Computed values

Q: What does r2SCAN+rVV10 give for a single carbon atom on the (0001) face of zirconium (remark: not checked against measurements; the adatom is metastable, as it's lower once it enters or rearranges the surface; the slab's magnetism may be an artefact)?
A: The Eb of the adatom relative to the free atom (negative = bound) is -8.139 eV.

Q: What does r²SCAN give for dissolved V in TiSi (Pnma) (rich limits set by the pure elements or spontaneous vacancies, ignoring other compounds) (remark: this method missed its lab check)?
A: The Q (V_Ti mechanism, equilibrium, Ti-rich, from the most stable site) is 6.59 eV and the equilibrium activation energy for diffusion by the Ti vacancy mechanism, relative to its most stable site (Si-rich limit) is 4.98 eV.

Q: What does DD-PBE0 on HSE06 geometries give for Au incorporated on the Ti sublattice (Au_Ti) in antiferrodistortive strontium titanium oxide (charge -2, spin 1/2, about C1 symmetry, nucleus: Sr with 11 O at 2.55 to 2.91 Å, 3.4 Å from the atom with the most spin) (remark: this charge is never the stable one; some of the distortion may be the host's own)?
A: The ⁸⁷Sr QCC (eQV_zz/h) is -14.9 MHz and the Voronoi spin population of the atom is -0.001 electrons.

Q: What does rev-vdW-DF2 give for NH2NH adsorbed on Mo(321) precovered with 2.4 (Cp) per nm² (1.67 nm² cell) (remark: the layer has a lower arrangement that the search missed)?
A: The Bader net charge Q_ads is -0.47 e, the change in work function due to adsorption is -0.29 eV and the largest harmonic frequency of the adsorbed species is 3387 cm⁻¹.

Task: estimate the DD-PBE0 on HSE06 geometries result for a Na–N defect pair (Na_Mg–N_O) in MgO (magnesium monoxide) (No. 225) (charge +3, spin 1/2, about C1 symmetry, nucleus: O with 6 Mg at 1.89 to 2.22 Å, 2.98 Å from the atom with the most spin).
Answer: isotropic hyperfine parameter a for ¹⁷O -0.72 MHz, axial component of the ¹⁷O hyperfine tensor, (A∥ − A_iso)/2 -1.28 MHz, electric quadrupole interaction constant eQV_zz/h of O-17 0.41 MHz and Voronoi spin population of the atom 0.005 electrons

Q: What does rev-vdW-DF2//r2SCAN+rVV10 give for Pt(MeCp)Me3 adsorbed on hydroxylated β-Ga2O3(010), with 5.8 terminal OH and 5.8 bridging OH per nm² (coverage 0.73 × 10¹⁴ cm⁻², molecular state) (remark: not checked against measurements)?
A: The adsorption energy E_ads (negative = exothermic) is -0.74 eV.

Q: What does r2SCAN+rVV10 give for Zr(NEtMe)4 adsorbed on α-cristobalite SiO2(101) with 4.9 F per nm² (coverage 0.61 × 10¹⁴ cm⁻², molecular state)?
A: The sum of the net atomic Bader charges over the adsorbate is 0.06 e and the VL shift upon adsorption is -0.05 eV.

Q: What does PW6B95-D3(BJ)//ωB97X-D3(BJ) give for the protonolysis reaction Nb(CH3)3Cl2(g) + N2H4(g) → Nb(NH2NH)(CH3)3Cl(g) + HCl(g) (remark: the same calculation in ωB97M-V missed its lab check on transition metals' reaction enthalpies)?
A: The ΔrH(298 K) is 9.5 kJ/mol.